HSE06 on r²SCAN geometries run on cubic GaAs in F-43m, no. 216, Be on Ga's site at the perfect screw dislocation, Burgers vector 1/2⟨110⟩, line along ⟨110⟩, core structure: glide set, reconstructed with a double period, one defect per 16.0 Å of line (remark: not checked against measurements) finished: equilibrium charge state q at the dislocation core for EF = E_VBM + Eg/2 = -1 e, equilibrium charge state q in the bulk for EF = E_VBM + Eg/2 = -1 e, +1/-1 charge-state transition energy at the dislocation core, referenced to the bulk valence band edge = 0.58 eV